Crystal & Symmetry & System & Method & Remark & Result \\
\hline
hydroxylated anatase TiO$_2$(001) surface with 4.7 terminal OH per square nanometre & - & etch step *Ti + *OH + HF(g) + NH3(g) → *Ti-F + H2O(g) + NH3(g) (HF turning OH into H2O, with NH3 as the proton's relay), 1.28 nm² supercell & RPBE//r2SCAN+rVV10 & not checked against measurements; a barrierless path may exist; a higher saddle may lie on the way; the saddle covers only a later part of the step & activation energy from the initial state 0.01 eV; apparent activation barrier relative to the separated reactants -0.54 eV; maximum energy climb along the path through desorption, from any state to a later one 0.09 eV \\
zinc-blende Ge$_{0.5}$Si$_{0.5}$ & No. 216 & indium-on-silicon substitution ($\mathrm{In_{Si}}$), ordered host, 1×10²⁰ defects per cm³ in charge state -1, excluding free-carrier scattering & r2SCAN + T-matrix and Boltzmann transport & this method missed its lab check on dopants that give free carriers; the real, disordered material conducts heat much less well & avg. phonon-defect scattering rate (ΔM only, f = 0.5 THz) 0.014 ns⁻¹; avg. phonon-defect scattering rate (ΔM only, f = 1 THz) 0.28 ns⁻¹; avg. phonon-defect scattering rate (ΔM only, f = 1.5 THz) 2.1 ns⁻¹; avg. phonon-defect scattering rate (ΔM only, f = 2 THz) 16 ns⁻¹; avg. phonon-defect scattering rate (ΔM only, f = 3 THz) 50 ns⁻¹; avg. phonon-defect scattering rate (ΔM only, f = 4 THz) 24 ns⁻¹ \\
third transition state in the aqueous cleavage of the Si-O bond of Si(OH)3-OSi(OH)3 (a cluster model of SiO2) by acid hydrolysis with H3O⁺ & - & 4 further explicit waters, etchant at 1 mol/L, associative path; at this point: H transfer & B3LYP-D4/C-PCM & a structure keeps a stray imaginary mode & length of the Si–O bond to the leaving group 1.923 Å; magnitude of the imaginary vibrational frequency 540 cm-1 \\
Ag interstitial in a-Ta$_{50}$N$_{32}$O$_{18}$ & - & relaxation started from the biggest holes in the network, averaged over sites & r²SCAN & not checked against measurements; a learned potential made the glass; the glass settled further at some sites & solution energy with bulk silver as the reference state 1.93 eV \\
Si$_3$N$_4$ with an amorphous structure & - & reaction Si-N + HCl → Si-Cl + H-N of one molecule with one Si-N bond, breaking one 1.65 Å bond, chosen for its low saddle-point energy, between an attacked Si with 4 N ligands and a leaving N linking 3 Si at 118° and 132° to the bond & r2SCAN on r2SCAN+rVV10 geometries & the same calculation in r2SCAN+rVV10 missed its lab check on reaction energies; a learned potential made the glass; the molecule falls apart with no barrier; the attacked bond doesn't fully break & Δ$_r$E relative to the infinitely separated molecule and glass, negative if exoergic 0.33 eV \\
(111) surface of iridium with 25% of its fcc hollows occupied by oxygen in a 2×2 superstructure & - & reacted HF (split into F (on Ir) and H (on O)), 0.98 nm⁻² coverage & r2SCAN on r2SCAN+rVV10 geometries & other products may be lower & post-adsorption work function φ 5.95 eV \\
AlN in the flat-layer P6_3/mmc-type hexagonal structure (planarity imposed), 33.3% of cation sites occupied by In & - & pinned to the wurtzite polymorph's (0001) surface mesh, biaxial in-plane strain of -3%, cation disorder from a single Al$_{32}$In$_{16}$N$_{48}$ SQS & LDA & not checked against measurements & total energy difference with respect to the wurtzite-phase film 685.9 meV per formula unit \\
bare Co(0001) & - & ordered monolayer of the sulfonic acid C12H26O3S (R-SO3H → RSO3* + ½ H2, R = dodecyl), 4.76 molecules per nm², 1 per cell & rev-vdW-DF2 & not checked against measurements & average reaction energy per adsorbate (uncoated surface and gas as reference, negative = favourable) -2.19 eV; ΔE$_{rxn}$ per unit area (vs uncoated surface + gas, negative if exothermic) -10.4 eV/nm²; substrate work function before coating 5.23 eV \\